Simulation summary

monoclinic Na3LaCe2S6 (C2/m, No. 12); r2SCAN+rVV10; dNN(Ce–S): 2.86 Å; dNN(La–S): 2.89 Å; dNN(Na–S): 2.94 Å
cubic KEuHgSb (F-43m, No. 216); r2SCAN+rVV10; magnitude of the Eu spin magnetic moment with spin-orbit coupling: 6.89 μB; net spin moment with SOC: 6.97 μB per formula unit
NpHAt2 (R3m); r2SCAN+rVV10 shifted to the HSE06 gap; ordinary refractive index at 589 nm: 2.50; c-axis refractive index at 589 nm: 2.52
monoclinic TlCaMnBr5 (C2/c, No. 15); HSE; calculated bandgap energy: 4.89 eV
La4Co2Ag5 (P2/m); r²SCAN; n(Ag 4d) per atom summed over filled states: 9.8; barycentre of the filled part of the Ag 4d band referenced to the Fermi energy: -5.15 eV
mu-Mo6Fe7; r²SCAN; n(Mo 4d) per atom summed over filled states: 5.3; barycentre of the filled part of the Mo 4d band referenced to the Fermi energy: -2.60 eV; n(Fe 3d) per atom summed over filled states: 6.7; barycentre of the filled part of the Fe 3d band referenced to the Fermi energy: -2.70 eV
cubic ScMgRhSn (F-43m, No. 216); r²SCAN; ∂Eg/∂p: 17.8 meV/GPa; calculated slope of Eg versus the natural logarithm of volume: -2.01 eV; calculated dE_g^dir/d ln V: -3.00 eV; bulk modulus B: 113 GPa
tetragonal Ti5Ru4Rh (P4/mmm, No. 123); r²SCAN; V/N: 14.5 Å³ per atom
Ir3PdSn4 (P2/m); r²SCAN; calculated bandgap energy: 0.00 eV
monoclinic TiTaSe4 (P2/m, No. 10); r2SCAN+rVV10; dNN(Ti–Se): 2.56 Å; dNN(Ta–Se): 2.57 Å
orthorhombic BaTmAgSe3 (Cmcm, No. 63); r2SCAN+rVV10; conduction-band effective mass along a: 0.36 m_0; effective mass of electrons along the crystallographic b axis: 0.97 m_0; conduction-band effective mass along c: 1.0 m_0
orthorhombic MgSnAsP (I212121, No. 24); HSE; calculated bandgap energy: 1.72 eV
orthorhombic BiCu2S3 (Fdd2, No. 43); HSE; calculated bandgap energy: 0.00 eV
hexagonal ScRu6As4 (P-6m2, No. 187); r²SCAN; 450 nm reflectance: 51 %; 550 nm reflectance: 55 %; 633 nm reflectance: 54 %; 650 nm reflectance: 55 %
monoclinic La3Y2Co2 (C2/m, No. 12); r²SCAN; main component Vzz of the EFG tensor at Y: 6.06 ×10²¹ V/m²; Y quadrupolar asymmetry parameter ηQ: 0.40; main component Vzz of the EFG tensor at Co: 3.19 ×10²¹ V/m²; Co quadrupolar asymmetry parameter ηQ: 0.56; magnitude of e²qQ/h at the Co site: 32.4 MHz; frequency of the uppermost Co NQR line: 6.71 MHz
cubic BaIr4Bi12 (Im-3, No. 204); r2SCAN+rVV10; main component Vzz of the EFG tensor at Ba: 0.00 ×10²¹ V/m²; main component Vzz of the EFG tensor at Bi: -28.6 ×10²¹ V/m²; Bi quadrupolar asymmetry parameter ηQ: 0.31; magnitude of e²qQ/h at the Bi site: 292 MHz; frequency of the uppermost Bi NQR line: 48.3 MHz
trigonal Eu2MgH6 (P-3m1, No. 164); r²SCAN; bulk-to-shear modulus ratio: 1.21; P-wave velocity VP: 4.48 km/s; shear-wave speed cs: 2.81 km/s; vm: 3.10 km/s; Debye temperature θD: 410 K; κph,min: 1.1 W/m-K
tetragonal HfPdAg (P4/nmm, No. 129); r²SCAN; PDOS(EF) of hafnium 5d orbitals per eV per atom of Hf: 0.49; PDOS(EF) of palladium 4d orbitals per eV per atom of Pd: 0.086; PDOS(EF) of silver 4d orbitals per eV per atom of Ag: 0.023
Ca2La4Sb3N2 (I4/mmm); r2SCAN+rVV10 (remark: metallic, and in good metals electrons carry most of the heat); bulk-to-shear modulus ratio: 1.93; P-wave velocity VP: 4.36 km/s; shear-wave speed cs: 2.41 km/s; vm: 2.69 km/s; Debye temperature θD: 262 K; κph,min: 0.55 W/m-K
trigonal LiTlMnBr6 (P312, No. 149); r2SCAN+U+rVV10; CBM effective mass: 0.27 m_0
monoclinic Cs3NbBr7 (Cm, No. 8); r2SCAN+rVV10; V/N: 39.2 Å³ per atom
orthorhombic Y2UN3 (Immm, No. 71); r²SCAN; ΔEf: -1.82 eV/atom
tetragonal KMnAs (P4/nmm, No. 129); r2SCAN+rVV10; bulk-to-shear modulus ratio: 1.52; P-wave velocity VP: 3.98 km/s; shear-wave speed cs: 2.36 km/s; vm: 2.61 km/s; Debye temperature θD: 269 K; κph,min: 0.58 W/m-K
orthorhombic V4CrAl3 (Pmmm, No. 47); r²SCAN; Bader partial charge averaged over V sites: 0.25 e; Bader partial charge averaged over Cr sites: -0.40 e; Bader partial charge averaged over Al sites: -0.20 e